1. indium(III) telluride [P1], point defect Al_In (4-fold site), on 1 of 14 sublattice sites: r2SCAN+D3(BJ) ΔE_sub -0.19 eV
2. KScTl2I6 [R3], Te substituting for I (site 1 of 2), 1 in 18: DFT-r2SCAN ΔE_sub 2.00 eV
3. LaYAuSi3 [Fmmm], point defect Zn_Au, on 1 of 4 sublattice sites: DFT-r2SCAN ΔE_sub 0.97 eV
4. AgGa2AsSe2 [I-4m2], point defect Ge_Ga, on 1 of 10 sublattice sites: DFT-HSE06 (remark: doubtful: it includes the strain energy of another functional's geometry) ΔE_sub 1.83 eV
5. Ti4InSiC2 [P-6m2], point defect Ge_C, on 1 of 8 sublattice sites: DFT-r2SCAN ΔE_sub 3.86 eV
6. YPt6B2 [P-31m], point defect C_B, on 1 of 6 sublattice sites: DFT-PBEsol ΔE_sub 2.33 eV
7. ZnWN2 [P6_3mc], point defect Ta_W, on 1 of 8 sublattice sites: DFT-r2SCAN ΔE_sub -1.09 eV
8. wolframite-type ScNbO4 [P2/c], Mo substituting for Nb, 1 in 4: DFT-HSE06 (remark: doubtful: it includes the strain energy of another functional's geometry) ΔE_sub 3.47 eV
9. sodium monouranate [Pbam], point defect Mg_Na, on 1 of 8 sublattice sites: DFT-PBEsol ΔE_sub -0.65 eV
10. ScHf5N6 [C2/m], S substituting for N (site 1 of 2), 1 in 18: DFT-HSE06 ΔE_sub 2.80 eV
11. V3CrMn [C2/c], point defect Re_Mn, on 1 of 6 sublattice sites: DFT-PBEsol ΔE_sub -0.04 eV
12. Rh2Pt7 [P-31m], point defect Co_Pt (next to 6 Pt and 6 Rh), on 1 of 21 sublattice sites: DFT-r2SCAN (remark: doubtful: the cells may be in different spin or electronic states, so their differences needn't come from the stated change) ΔE_sub -0.61 eV
13. Zr2S3Se [C2/m], point defect Te_Se, on 1 of 6 sublattice sites: DFT (LDA) (remark: doubtful: it includes the strain energy of another functional's geometry) ΔE_sub 0.80 eV
14. Pb4SnSe2Te3 [C2/m], Bi substituting for Te (site 2 of 2), 1 in 9: DFT-PBEsol ΔE_sub 1.40 eV
15. AgAuAl2O4 [P-6m2], point defect Ge_Al, on 1 of 8 sublattice sites: DFT-r2SCAN (remark: doubtful: two programs disagree under PBEsol) ΔE_sub 5.10 eV
16. monoclinic ferric arsenate [P2_1/c], point defect Co_Fe, on 1 of 8 sublattice sites: DFT-r2SCAN (remark: not the ground state) ΔE_sub 1.60 eV
17. BaZnSn2 [C2/c], point defect Ag_Zn, on 1 of 8 sublattice sites: DFT-PBEsol ΔE_sub -0.11 eV
18. LN-type zinc metastannate, point defect P_Sn, on 1 of 8 sublattice sites: DFT-HSE06 ΔE_sub 1.88 eV
19. A15 Nb3Pt, point defect Cr_Pt, on 1 of 8 sublattice sites: PET-OMat-S (machine-learned potential) ΔE_sub 2.03 eV
20. brownmillerite barium indate, point defect Pb_In (6-fold site), on 1 of 8 sublattice sites: optB86b-vdW (remark: doubtful: it includes the strain energy of another functional's geometry) ΔE_sub 1.92 eV
21. Cd3Hg2Te5 [Cm], point defect S_Te (next to 4 Cd), on 1 of 15 sublattice sites: DFT-HSE06 (remark: doubtful: it includes the strain energy of another functional's geometry) ΔE_sub -0.10 eV
22. HfO2 [P42/nmc], Ce substituting for Hf, 1 in 8: DFT-PBEsol (remark: doubtful: two programs disagree under PBEsol) ΔE_sub 0.72 eV
23. paramontroseite vanadium dioxide, point defect H_O (site 1 of 2), on 1 of 16 sublattice sites: DFT-HSE06 (remark: doubtful: it includes the strain energy of another functional's geometry) ΔE_sub 3.40 eV
24. L12 FePd3, point defect Pb_Pd, on 1 of 24 sublattice sites: DFT-HSE06 (remark: doubtful: it includes the strain energy of another functional's geometry) ΔE_sub -0.03 eV
25. BaTi2HfO6 [Pmn2_1], point defect Rb_Ba, on 1 of 4 sublattice sites: DFT-HSE06 (remark: doubtful: it includes the strain energy of another functional's geometry) ΔE_sub 2.65 eV
26. D019 MoCo3, point defect Nb_Co, on 1 of 18 sublattice sites: DFT-PBEsol ΔE_sub 1.34 eV
27. B1 scandium monoselenide, point defect B_Se, on 1 of 16 sublattice sites: PET-OMat-S (machine-learned potential) ΔE_sub 1.03 eV
28. Al2BP2As [P3m1], point defect Sb_As (next to 4 Al), on 1 of 8 sublattice sites: MACE-MPA-0+D3(BJ) (machine-learned potential) ΔE_sub 1.26 eV
29. Ga2Al3P5 [C2], Cd substituting for Al (site 2 of 2), 1 in 9: PBEsol+D3(BJ) (remark: doubtful: it includes the strain energy of another functional's geometry) ΔE_sub 2.05 eV
30. tin disulfide [I4_1/amd], point defect Na_Sn, on 1 of 8 sublattice sites: DFT-PBEsol ΔE_sub 1.47 eV
31. Mg2ZrIr3 [P2/m], point defect Ti_Zr, on 1 of 8 sublattice sites: optB88-vdW (remark: doubtful: it includes the strain energy of another functional's geometry) ΔE_sub 0.15 eV
32. Pt2Al3 [P-3m1], point defect W_Al (11-fold site), on 1 of 27 sublattice sites: DFT-HSE06 ΔE_sub 3.71 eV